Computed values

MEAM (force field) gives V5Ni (P2/m, no. 10) a lowest optical phonon at the zone centre (negative if imaginary) of 121.3 cm⁻¹.

LDA gives CdZn2SeTe2 (P2, no. 3) (uniaxial [010] strain of -1.2%) a lowest optical phonon at the zone centre (negative if imaginary) of 18.88 cm⁻¹.

MACE-MPA-0 (machine-learned potential) gives LaScNi2Sn2 (P-3m1, no. 164) (applied [11-20]–[0001] shear of +2.25%) a lowest optical phonon at the zone centre (negative if imaginary) of 60.10 cm⁻¹.

PET-MAD-S 1.6 (machine-learned potential) predicts that Zn2Si (Fm-3m, no. 225) ((001)-plane biaxial strain: +2%, cell clamped out of plane) has a lowest optical phonon at the zone centre (negative if imaginary) of 118.1 cm⁻¹.

MACE-MPA-0 (machine-learned potential) gives K2CrO2 (P-3m1, no. 164) a lowest optical phonon at the zone centre (negative if imaginary) of -81.28 cm⁻¹.

PBEsol predicts that Mg3Co2Cu (Cmmm) has a lowest optical phonon at the zone centre (negative if imaginary) of 71.07 cm⁻¹.

EAM (force field) gives B11 TiCu (-3% equibiaxial strain in (110)) a lowest optical phonon at the zone centre (negative if imaginary) of 158.0 cm⁻¹.

PBEsol gives ZnIn6SnN8 (P-42m) a lowest optical phonon at the zone centre (negative if imaginary) of 88.37 cm⁻¹.

rVV10 gives Ti2V3S4Se6 (P3m1, no. 156) (lattice fixed to that of Ti2Sn3S4Se6) a lowest optical phonon at the zone centre (negative if imaginary) of -114.6 cm⁻¹.

PET-MAD-S 1.6+D3(BJ) (machine-learned potential) predicts that Rb2ZrCl6 (R-3) (+1.2% biaxial strain in the (11-20) plane) has a lowest optical phonon at the zone centre (negative if imaginary) of 25.85 cm⁻¹.

PBEsol predicts that KLiPdF6 (P312, no. 149) has a lowest optical phonon at the zone centre (negative if imaginary) of 86.10 cm⁻¹, a mean electronic relative permittivity of 2.312, a long-wavelength refractive index (mean over directions) of 1.521 and a birefringence (extraordinary less ordinary index) of -0.079.

PET-MAD-S 1.6+D3(BJ) (machine-learned potential) gives NaHgBiS4 (I-4, no. 82) a lowest optical phonon at the zone centre (negative if imaginary) of 32.63 cm⁻¹.

BLYP gives MoF3 (R-3c) (remark: not the ground state) a lowest optical phonon at the zone centre (negative if imaginary) of 136.4 cm⁻¹.

r2SCAN predicts that YRh2NiB (P4/mmm, no. 123) (uniaxial [100] strain of -2%) has a lowest optical phonon at the zone centre (negative if imaginary) of 82.42 cm⁻¹.

HSE06 gives SrCa2F6 (P-31m, no. 162) (+0.8% equibiaxial strain in (0001)) a lowest optical phonon at the zone centre (negative if imaginary) of 83.13 cm⁻¹.

r2SCAN gives BaNiRhP2 (I-4m2, no. 119) a lowest optical phonon at the zone centre (negative if imaginary) of 84.31 cm⁻¹.

HSE06 predicts that ordered Ba0.5Ca0.5Se (P63/mmc, no. 194) has a lowest optical phonon at the zone centre (negative if imaginary) of 51.86 cm⁻¹.

HSE06 gives Ba3GeSn2O9 (P-3m1, no. 164) (lattice fixed to that of Ba3PbSn2O9) a lowest optical phonon at the zone centre (negative if imaginary) of 80.24 cm⁻¹.

r2SCAN gives CdHg2In3Sb3O3 (Cm, no. 8) a lowest optical phonon at the zone centre (negative if imaginary) of 27.37 cm⁻¹.

vdW-DF2 gives lead metatantalate (C2/m, no. 12) a lowest optical phonon at the zone centre (negative if imaginary) of 49.25 cm⁻¹.

r2SCAN gives AgCdVSO3 (P1) a lowest optical phonon at the zone centre (negative if imaginary) of 55.02 cm⁻¹.

PBEsol gives Ca2N2F (C2/c, no. 15) ((001)-plane biaxial strain: +2%, cell clamped out of plane) a lowest optical phonon at the zone centre (negative if imaginary) of 137.5 cm⁻¹.

r2SCAN+D3(BJ)-ATM predicts that RbSc2Br7 (Cmmm, no. 65) has a lowest optical phonon at the zone centre (negative if imaginary) of 31.83 cm⁻¹, a mean electronic relative permittivity of 4.098 and a long-wavelength refractive index (mean over directions) of 2.024.

PET-MAD-S 1.6 (machine-learned potential) predicts that ordered InAs0.6Sb0.4 (Imm2, no. 44) has a lowest optical phonon at the zone centre (negative if imaginary) of 39.25 cm⁻¹, a mean lattice thermal conductivity at 300 K of 9.802 W/(m K) and a mean lattice thermal conductivity at 300 K with a single isotope of each element of 9.823 W/(m K).